Computed values

Ca9Ag18Cd2Ga16 (space group I4mm, tetragonal), closely spaced impurity pair
functional: GGA-PBEsol
near-Fermi-level density of states (DOS, window half-width ≈ 0.4 eV): 0.482 states/eV per atom

La2PtCu3Al4 (space group C222, orthorhombic)
functional: GGA-PBEsol
near-Fermi-level density of states (DOS, window half-width ≈ 0.4 eV): 0.653 states/eV per atom